Calculated properties

## Co3FeAl4 (P4/mmm)
PBEsol+DMFT results
largest lasting moment of a d shell in the paramagnet: 0.484 μB
largest instantaneous moment of a d shell: 1.686 μB
mass enhancement of the quasiparticles: 1.521

## InCdTiCl6 (P312)
PBEsol+DMFT results
largest lasting moment of a d shell in the paramagnet: 0.990 μB
largest instantaneous moment of a d shell: 1.397 μB

## MnGe4S5 (I4)
PBEsol+DMFT results
remark: not the ground state
largest lasting moment of a d shell in the paramagnet: 4.737 μB
largest instantaneous moment of a d shell: 4.766 μB

## MnIn2 (P4/mmm)
PBEsol+DMFT results
largest lasting moment of a d shell in the paramagnet: 3.113 μB
largest instantaneous moment of a d shell: 3.356 μB

## CoPd2Ni6 (C2/m)
PBEsol+DMFT results
largest lasting moment of a d shell in the paramagnet: 1.614 μB
largest instantaneous moment of a d shell: 1.879 μB
mass enhancement of the quasiparticles: 3.143

## MoSe2 (R-3m), at the lattice parameters of SnSe2
PBEsol+DMFT results
largest lasting moment of a d shell in the paramagnet: 1.646 μB
largest instantaneous moment of a d shell: 2.370 μB
mass enhancement of the quasiparticles: 2.912

## HfFe2B2 (I4/mmm), -0.75% (001) biaxial strain
PBEsol+DMFT results
largest lasting moment of a d shell in the paramagnet: 0.786 μB
largest instantaneous moment of a d shell: 1.885 μB
mass enhancement of the quasiparticles: 1.964

## NiAu2Sn4 (C2/m)
PBEsol+DMFT results
largest lasting moment of a d shell in the paramagnet: 0.024 μB
largest instantaneous moment of a d shell: 0.952 μB
mass enhancement of the quasiparticles: 1.052

## NbMoCo8Al2 (P3m1)
PBEsol+DMFT results
largest lasting moment of a d shell in the paramagnet: 0.381 μB
largest instantaneous moment of a d shell: 1.796 μB
mass enhancement of the quasiparticles: 1.501

## Re3FePdNi3 (P4mm), on the lattice of Co3FePdNi3
PBEsol+DMFT results
largest lasting moment of a d shell in the paramagnet: 2.150 μB
largest instantaneous moment of a d shell: 2.546 μB

## Pb4MnSe2Te3 (I4mm), -1.2% (001) biaxial strain
PBEsol+DMFT results
remark: not the ground state
largest lasting moment of a d shell in the paramagnet: 4.846 μB
largest instantaneous moment of a d shell: 4.862 μB

## PdCuPSeS (Cmc21)
PBEsol+DMFT results
largest lasting moment of a d shell in the paramagnet: 0.010 μB
largest instantaneous moment of a d shell: 0.921 μB
mass enhancement of the quasiparticles: 1.019

## NiNb2Se6 (C2/m)
PBEsol+DMFT results
largest lasting moment of a d shell in the paramagnet: 0.029 μB
largest instantaneous moment of a d shell: 1.677 μB
mass enhancement of the quasiparticles: 1.107

## Rb2RuI6 (Fm-3m)
PBEsol+DMFT results
largest lasting moment of a d shell in the paramagnet: 1.824 μB
largest instantaneous moment of a d shell: 2.190 μB

## CoPt5Zn4 (P4/mmm)
PBEsol+DMFT results
largest lasting moment of a d shell in the paramagnet: 1.816 μB
largest instantaneous moment of a d shell: 1.962 μB

## RhSeBr (P3m1)
PBEsol+DMFT results
largest lasting moment of a d shell in the paramagnet: 0.000 μB
largest instantaneous moment of a d shell: 1.189 μB